## product complex of the gas-phase protolysis TaCp(CO)4 + HCOOH → Ta(HCOO)(CO)4 + CpH, spin singlet
ωB97X-D3(BJ) results
Ta-C bond length (bond that breaks during the reaction): 2.31 Å
Mayer bond order (MBO) of the Ta–C bond cleaved during the reaction: 2.41
H-O bond length (bond that breaks during the reaction): 2.51 Å
Mayer bond order (MBO) of the H–O bond cleaved during the reaction: 0.00
r(Ta–O) for the bond made in the reaction: 2.22 Å
Mayer bond order of the Ta–O bond formed in the reaction: 0.62